| Formula | Symmetry | Case | Theory | Remark | Formation energy [eV] |
|---|---|---|---|---|---|
| ZnAlInSe4 | I-4 | neutral Al-on-In antisite, 35-atom cell, from the pure elements | DFT (PBE) | - | -0.76 |
| YScInN3 | P3m1 | neutral H interstitial, 24-atom cell, from the pure elements | DFT-LDA | doubtful: it includes the strain energy of another functional's geometry | 0.66 |